Calculated properties

According to HSE06, Na<sub>2</sub>S<sub>2</sub>O<sub>7</sub> (sodium pyrosulfate) (P1, triclinic) has a formation energy of -1.66 eV per atom. Measurements on Na2S2O7 (P-1) find a formation enthalpy of -1925.1 kJ/mol (298 K). At the r2SCAN+U level, the lithium gold chromium fluoride LiAu<sub>2</sub>CrF<sub>6</sub> (Fm-3m, cubic) shows a formation energy of -1.96 eV per atom. According to r²SCAN, the calcium ruthenium oxide CaRu<sub>2</sub>O<sub>6</sub> (Pmn2<sub>1</sub>, orthorhombic) has a formation energy of -1.54 eV per atom. At the r²SCAN level, the sodium mercury fluoride NaHgF<sub>6</sub> (I-4, tetragonal) shows a formation energy of -1.31 eV per atom. At the PBE level, the scandium cobalt boride ScCoB<sub>2</sub> (Pnma, orthorhombic) shows a formation energy of -0.69 eV per atom. According to PBE, Cs3Ta2Te6 (Cmmm) has a formation energy of -0.70 eV per atom. At the r²SCAN level, NiMnCr2O6 (R3) shows a formation energy of -2.06 eV per atom. According to r²SCAN, the lithium gold fluoride LiAuF<sub>2</sub> (R-3m, rhombohedral) has a formation energy of -1.99 eV per atom. At the r²SCAN level, the plutonium molybdenum hydride PuMoH<sub>9</sub> (P-6m2, hexagonal) shows a formation energy of -0.16 eV per atom. According to r²SCAN, the strontium calcium iridium hydride SrCaIrH<sub>5</sub> (P4/nmm, tetragonal) has a formation energy of -0.71 eV per atom. According to r²SCAN, LiSr2NiH6 (Fm-3m) has a formation energy of -0.51 eV per atom. At the r2SCAN+U level, Fe<sub>2</sub>O<sub>6</sub>SbV (P1, triclinic) shows a formation energy of -1.82 eV per atom. At the r2SCAN+U level, H<sub>2</sub>MnNiO<sub>4</sub> (P2<sub>1</sub>, monoclinic) shows a formation energy of -1.42 eV per atom. According to r²SCAN, HfTiNbB6 (P-6m2) has a formation energy of -0.98 eV per atom. According to r2SCAN+rVV10, Br<sub>2</sub>Cl<sub>2</sub>Fr<sub>2</sub>Pd (Pmm2, orthorhombic) has a formation energy of -1.48 eV per atom. According to r²SCAN, ordered Hf<sub>0.6</sub>Ti<sub>0.4</sub>CoAs (R3m, rhombohedral) has a formation energy of -0.82 eV per atom. According to r²SCAN, BN (boron nitride) (Imm2, orthorhombic) has a formation energy of -1.30 eV per atom. Experiment gives BN (hexagonal, P63/mmc) a formation enthalpy of -254.4 kJ/mol, or -1.318 eV/atom (298 K). According to r2SCAN+rVV10, Eu(PF6)F (R3) has a formation energy of -3.24 eV per atom. At the PBE level, Sc3Ru3BP2 (P-62m) shows a formation energy of -1.06 eV per atom. At the r²SCAN level, the sodium molybdenum sulfide Na<sub>5</sub>Mo<sub>3</sub>S<sub>8</sub> (R3m, rhombohedral) shows a formation energy of -1.04 eV per atom. At the HSE06 level, the strontium palladium oxide Sr<sub>2</sub>PdO<sub>3</sub> (Immm, orthorhombic) shows a formation energy of -2.13 eV per atom. According to r²SCAN, the lead bismuth fluoride PbBiF<sub>6</sub> (Fm-3m, cubic) has a formation energy of -2.33 eV per atom. According to r²SCAN, Hf<sub>3</sub>CuAu<sub>2</sub>In<sub>3</sub> intermetallic (P-4m2, tetragonal) has a formation energy of -0.41 eV per atom. According to r²SCAN, ordered Mg<sub>0.5</sub>Hg<sub>1.5</sub>In (P-6m2, hexagonal) has a formation energy of -0.04 eV per atom.